Computed values

When O at the Σ3 (112)[1-10] symmetric tilt grain boundary in bcc W (substituting for W 0.8 Å from the boundary plane, one solute atom per 0.74 nm²) is calculated with DFT (r2SCAN) (remark: this method missed its lab check; the solute relaxes over 1 Å off that site), the solute trapping energy relative to an interstitial site in bulk W, negative if trapped is -0.31 eV.